Calculated properties

Formula  Symmetry  Case  Theory  Bader charge on Li in the most stable configuration [e]  Magnetic moment of Li in the lowest-energy state [μB]  Ground-state relaxation volume [Å^3]  d_min(Li-Si) in the lowest-energy configuration [Å]  d_min(Li-Zr) in the lowest-energy configuration [Å]
ZrSi2  Cmcm  Li_i diffusion, axes c < a < b  DFT (r2SCAN)  0.78  0  9.7  2.22  2.85